Formula & Space group & Case & Theory & Remark & Stored defect energy after relaxation [eV] \\
\hline
hexagonal Al1 N1 & P63mc & PKA on the N sublattice, B4 (wurtzite) structure, knock-on atom with 4 bonds to Al, 192-atom box at 0 K, knock-on direction [-1 0.57 0.43 0.55], 33° from aiming at a first neighbour, Al atom at forward distance 1.6 Å and lateral offset 1.0 Å, one simulation with 20.6 eV initial kinetic energy & DFT-r2SCAN & not checked against measurements & 9.58 \\
N4 Si3 & - & PKA on the N sublattice, β-phase Si3N4, 20.6 eV primary knock-on atom from a site off the C_3 axes, 3-fold coordinated by Si, 182-atom simulation cell at 0 K, launched in the [0.1 -0.05 -0.05 1] direction, 38° from head-on with a bonded neighbour, aimed to miss the Si atom 1.4 Å ahead by 1.1 Å, one run & PBEsol on r²SCAN geometries & not checked against measurements & 10.22 \\
hexagonal C1 Si1 & P63mc & PKA on the Si sublattice, 4H polytype, PKA on one of the inequivalent sites with 4 C nearest neighbors, 192-atom supercell at 0 K, recoil along [1 -0.01 -0.99 -0.23], 4° from the direction to a bonded neighbor, impact parameter 0.1 Å with the C atom 1.9 Å ahead, single trajectory at a PKA energy of 20.6 eV & DFT-r2SCAN & not checked against measurements & 10.71 \\
Al2 O3 & - & PKA on the O sublattice, corundum phase, 190 atoms, 0 K, one run, recoil atom 4-fold coordinated by Al, initial kinetic energy 42.8 eV, directed at ≈3° to [11-20] and 24° to the vector toward a coordinating atom, along a line passing 0.2 Å from the O atom 4.8 Å in front & PBEsol on r²SCAN geometries & not checked against measurements & 10.88 \\
cubic Ge & Fd-3m & PKA on the Ge sublattice, individual trajectory, 144-atom cell, T = 0 K, struck atom bound to 4 Ge atoms and given 32.6 eV of kinetic energy, directed about 3° from [110] and 37° from the direction of a bonding partner, Ge atom 4.0 Å forward along the recoil axis at a lateral offset of 0.2 Å & DFT-r2SCAN & not checked against measurements & 6.16 \\
O2 Si1 & - & PKA on the O sublattice, alpha-quartz lattice, 180-atom simulation box at 0 K, single 35.7 eV recoil event along [-0.37 -0.63 1 -0.83] from a site 2-fold coordinated by Si, 23° off head-on with a bonded neighbor, Si atom 1.5 Å along and 0.6 Å off the launch line & RPBE on r²SCAN geometries & not checked against measurements & 5.16 \\
cubic As1 Ga1 & F-43m & PKA on the As sublattice, individual trajectory, 144-atom cell, T = 0 K, struck atom bound to 4 Ga atoms and given 10.9 eV of kinetic energy, directed about 3° from [-1-1-1] and 3° from the direction of a bonding partner, Ga atom 2.5 Å forward along the recoil axis at a lateral offset of 0.1 Å & HSE06 on r²SCAN geometries & not checked against measurements & 5.50 \\
cubic Ge1 Si1 & F-43m & PKA on the Si sublattice, individual trajectory, 144-atom cell, T = 0 K, struck atom bound to 4 Ge atoms and given 18.8 eV of kinetic energy, directed about 3° from [100] and 53° from the direction of a bonding partner, Ge atom 4.2 Å forward along the recoil axis at a lateral offset of 1.8 Å & HSE06 on r²SCAN geometries & not checked against measurements & 8.07 \\